Calculated properties

r2SCAN+D3(BJ) predicts that AlB2-type ScB2 [P6/mmm] has a calculated band-gap energy of 0.00 eV. In the lab, it shows a band gap of 0 eV (a metal, no gap).

LDA predicts that trigonal Hf₂N₂S [P3̄m1] (at 6 GPa) has a calculated band-gap energy of 0.75 eV.

MS2 predicts that tetragonal CdS₂Zn [P4̄m2] has a calculated band-gap energy of 1.81 eV.

HSE06 gives rhombohedral InNaSe₂ [R3̄m] a calculated band-gap energy of 1.90 eV.